DFT results

[RPBE//rev-vdW-DF2] cyclo[CCCHCHCHCH]* → cyclo[CCCCHCHCH]* + H* on Ir(111) (remark: not checked against measurements): reaction energy (each species adsorbed separately) = 0.81 eV
[LAK on r2SCAN geometries] underdense amorphous InGaZnO4 of density 5.53 g/cm³, Zn atom (bonded to 4 O and 1 H; to 4 O without the defect; 2.14 Å from the defect) at interstitial H (charge -1; as H on metal; nearest metals Ga at 1.7 Å, Zn at 1.8 Å, Zn at 2.1 Å, Zn at 3.3 Å and Ga at 3.7 Å) (remark: such values missed their lab check; a learned potential made the glass; usually not the lowest form at this charge; includes a lasting rearrangement of the glass): quadrupole coupling C_Q of ⁶⁷Zn = 15.6 MHz
[rev-vdW-DF2] reaction Ru(cymene)(tmm)* → Ru(CH2C(CH)CH2)(cymene)* + H* on Ru(0001) precovered with 10.1 H per nm², 1.59 nm² cell, cymene: p-cymene, tmm: trimethylenemethane (remark: the search may have missed a lower arrangement of the layer): C-H distance in the transition state (breaking bond) = 1.58 Å, magnitude of the transition state's imaginary frequency (rigid slab) = 788 cm-1, net Bader charge on the adsorbate in the transition state = -0.03 e, zero-point correction to the forward barrier = -0.14 eV
[rev-vdW-DF2] SiH3F* on Si-terminated IrSi(011) (setting with b < a < c) (remark: this method missed its lab check; some starts fell apart, so it may be short-lived): adsorption energy (negative if bound) = -0.29 eV, formation energy (against HF(g), SiH4(g) and H2(g)) = -1.39 eV
[PBE0-D3(BJ)//ωB97X-D3(BJ)] the gas-phase protolysis RhF6 + HI → RhF5I + HF (remark: the same calculation in ωB97M-V missed its lab check on transition metals' reaction enthalpies; spin-contaminated; a ground state's spin is unsure): reaction enthalpy at 298 K = -152.7 kJ/mol
[ωB97M-V//ωB97X-D3(BJ)] the gas-phase dissociation ZrCl4(NHMe2)⁺ (in loosely held pieces) → ZrCl4 + HNMe2⁺ (remark: not checked against measurements): dissociation energy at 0 K = 0.39 eV
[detailed balance with unit sticking on optB88-vdW//rev-vdW-DF2] Al(CH3)2F on Mo(111) (remark: the same calculation in rev-vdW-DF2 missed its lab check on binding energies): log10 of the desorption rate constant in s⁻¹ (200 °C) = -11.8, log10 of the desorption rate constant in s⁻¹ (300 °C) = -6.5, log10 of the desorption rate constant in s⁻¹ (400 °C) = -2.8
[DD-PBE0 on HSE06 geometries] wurtzite GaN in P63mc, Fe on Ga's site next to a vacancy of N, charge 0, spin 2, about Cs symmetry, nucleus: Ga with 4 N at 1.92 to 1.96 Å, 3.16 Å from the atom with the most spin, mean of 4 alike: quadrupole coupling eQVzz/h of ⁶⁹Ga = -7.66 MHz, net spin on the atom (in its Voronoi cell) = 0.009 electrons
[LDA] (Zn, Ti) co-doped layered hexagonal GaN with 8.33% Zn and 8.33% Ti on the cation sites, layers held flat, stress-free, one quasi-random Ga40Zn4Ti4N48 cell (remark: not checked against measurements): energy relative to the wurtzite phase = 365.4 meV per formula unit
[ωB97M(2)//PBE0-D3(BJ)] gas-phase reaction TeMe(SMe) → TeMe + SMe (remark: not checked against measurements; spin-orbit coupling is treated only roughly): bond dissociation enthalpy at 298 K = 211.5 kJ/mol
[HSE06+rVV10 on r2SCAN+rVV10 geometries] lone rhodium adatom on suspended monolayer 1H-MoS2 with one oxygen dopant replacing an S atom of the upper face (remark: not checked against measurements): barrier to pass through the sheet from where it lands (from above) = 3.36 eV, barrier to pass through the sheet from where it lands (from below) = 3.61 eV
[r²SCAN] Pbca HfO2 doped with 3.12% Si on the cation sublattice plus 3.12% uncompensated vacancies on the O sublattice, stress-free, one quasi-random Hf31SiO62 cell (remark: not checked against measurements): energy relative to the polar Pca21 phase = -26.1 meV per formula unit
[PBE0-D3(BJ)//ωB97X-D3(BJ)] the gas-phase dissociative electron attachment e⁻ + SiH2ClBr → SiH2Br⁻ + Cl (remark: not checked against measurements): thermochemical threshold energy at 0 K = 2.66 eV
[PBEsol] phosphorus-substituted Al0.75Sc0.25N in the wurtzite structure at an anion-site concentration of 2.08%, stress-free, one quasi-random Al36Sc12PN47 cell (remark: not checked against measurements): lattice constant a = 3.245 Å, lattice constant c = 4.997 Å
[RPBE-D3//r2SCAN+rVV10] butanal adsorbed on amorphous Al2O3 with 7.2 OH per nm², coverage 0.90 per nm², intact (remark: not checked against measurements; one small patch, and a learned potential made the glass; the surface is metastable, as it has a lower form): adsorption energy (negative if bound) = -0.98 eV
[HSE06+D3(BJ)//r2SCAN+rVV10] a single Al adatom on Si(100)-(2×1), with one Cl on each dimer atom (remark: the same calculation in r2SCAN+rVV10 missed its lab check on metal adatoms; a lower site between the capping atoms may have been missed; D3's coefficients switch near this geometry; may depend on the cell and k-mesh): adsorption energy from the free atom (negative if bound) = -1.888 eV
[ωB97M-V//ωB97X-D3(BJ)] the gas-phase dissociation MgH(OMe)⁻ → Mg(OMe) + H⁻ (remark: not checked against measurements): dissociation energy at 0 K = 2.39 eV
[r2SCAN-D4//ωB97X-D3(BJ)] H-atom loss on electron ionization of gaseous GeH2(C2H4) (products: GeH(C2H4)⁺ + H + 2 e⁻) (remark: not checked against measurements): thermochemical threshold energy at 0 K = 9.91 eV
[harmonic transition-state theory on optB88-vdW//rev-vdW-DF2] cleavage of adsorbed cyclo[CH(SiH2)CHCHCHCH] into adsorbed cyclopentadienyl and adsorbed SiH2 on the Si-terminated TaSi2(10-12) surface (remark: the same calculation in rev-vdW-DF2 missed its lab check on barriers): log10 of the forward rate constant in s⁻¹ (200 °C) = 3.7, log10 of the forward rate constant in s⁻¹ (300 °C) = 5.5, log10 of the forward rate constant in s⁻¹ (400 °C) = 6.8, log10 of the backward rate constant in s⁻¹ (300 °C, per site at unit coverages) = 7.5
[HSE06 on r2SCAN+rVV10 geometries] monoclinic Hf0.5Zr0.5O2, space group P21/c, doped with lutetium (12.5% of cation sites) and containing 3.12% compensating oxygen vacancies, stress-free, one quasi-random Hf14Zr14Lu4O62 cell (remark: not checked against measurements): energy relative to the polar Pca21 phase = -48.5 meV per formula unit
[a collision-limit estimate on ωB97M(2)//PBE0-D3(BJ)] gas-phase reaction SiMe3(dmp) → SiMe3 + dmp, dmp: 3-dimethylaminopropyl (remark: not checked against measurements): log10 of an upper bound on the high-pressure rate constant in s⁻¹ (200 °C) = -21.6, log10 of an upper bound on the high-pressure rate constant in s⁻¹ (300 °C) = -14.3, log10 of an upper bound on the high-pressure rate constant in s⁻¹ (400 °C) = -9.1
[B2GP-PLYP-D3(BJ)//ωB97X-D3(BJ)] dissociative ionization of gaseous AsS2 into AsS + S⁺ + 2 e⁻ by electron impact (remark: not checked against measurements): thermochemical threshold energy at 0 K = 12.86 eV
[RPBE//rev-vdW-DF2] dissociation of adsorbed Mo(CO)2 into adsorbed Mo(CO) and CO on the Si-terminated (112) surface of tetragonal MoSi2: activation barrier from the adsorbed reactant = 1.51 eV
[HSE06] vanadium on B's site in free-standing monolayer h-BN: most stable charge with Fermi level in mid gap = 0.00 e, highest stable charge = 1 e, lowest stable charge = -1 e
[RPBE//PBE0-D3(BJ)] gas-phase reaction Al(acac)Cl2 → Al(CH3)Cl2 + CH3C(O)CHCO, acac: acetylacetonate (remark: the same calculation in ωB97M-V missed its lab check on main-group barriers; the saddle lies below the separated products; a bond opens before this saddle, over an unknown barrier): activation enthalpy at 298 K (one step) = 253.5 kJ/mol
[r2SCAN-D4/SMD//B3LYP-D4 with 12 explicit outer waters] aqueous equilibrium [SnF3]⁻ + F⁻ ⇌ [SnF4]²⁻ (remark: the same calculation in ωB97M-V/SMD missed its lab check; the method's mean absolute error on like measurements is 1.9 log units): log10 of the binding constant at 25 °C = -2.1
[scalar-relativistic Hartree-Fock] neutral Co atom interacting with a neutral W atom in vacuum, lowest electronic state found, relative to the separate atoms (remark: not checked against measurements): interaction energy (0.3 Å apart) = 10880.2 eV, interaction energy (0.35 Å apart) = 7187.4 eV, interaction energy (0.4 Å apart) = 4844.4 eV, interaction energy (0.45 Å apart) = 3370.9 eV, interaction energy (0.5 Å apart) = 2412.3 eV, interaction energy (0.6 Å apart) = 1296.0 eV
[r2SCAN on HSE06 geometries] α-quartz SiO2 in P3221, Sc on Si's site, charge 0, spin 1/2, about C1 symmetry, nucleus: Sc with 4 O at 1.89 to 2.11 Å, part of the defect, 2.11 Å from the atom with the most spin (remark: HSE06, which gave the structure, may spread the hole too far): net spin on the atom (in its Voronoi cell) = -0.022 electrons
[RPBE] a single Mo adatom on Co(0001) with In in a quarter of its top layer (remark: the added element's arrangement is assumed): distance to the nearest Co atom (at the easiest hop's saddle) = 2.11 Å, height above the clean surface's outermost atom (at the easiest hop's saddle) = 0.80 Å, Bader charge (at the easiest hop's saddle) = 0.25 e, magnitude of its Hirshfeld spin moment (at the easiest hop's saddle) = 1.44 μB
[HSE06] monoclinic HfO2, C–F defect pair (C_{O}–F_{O}), in its lowest form at each charge (remark: the supercell may bias an open shell's anisotropy; its two charges lie on unlike sites or axes; not checked against measurements): transition level above the valence band top at a hydrostatic volume change of -1.5% (+2/-1) = 2.774 eV, transition level above the valence band top at a hydrostatic volume change of +1.5% (+2/-1) = 2.717 eV, transition level above the valence band top at -2% biaxial strain in the (001) plane (+2/-1) = 2.818 eV, transition level above the valence band top at +2% biaxial strain in the (001) plane (+2/-1) = 2.725 eV, transition level above the valence band top at -1% strain under uniaxial stress along [100] (+2/-1) = 2.776 eV, transition level above the valence band top at +1% strain under uniaxial stress along [100] (+2/-1) = 2.704 eV
[vdW-DF2] SiCl4 adsorbed on the clean Pt(111) surface, coverage 0.94 per nm², reacted: split into SiCl3 (on Pt) and Cl (on Pt), 1 Si-Cl bond opened (remark: the same calculation in r2SCAN+rVV10 missed its lab check; other products may be lower): reactive adsorption energy from the gas (negative if exothermic) = -1.02 eV
[r2SCAN with semicore states] amorphous oxide of In and Ga in the atomic ratio 1:2, Ga atom (bonded to 5 O at 1.89 to 2.06 Å), defect-free, quenched sample 1 (remark: such values missed their lab check; a learned potential made the glass): quadrupole coupling C_Q of ⁷¹Ga = -22.2 MHz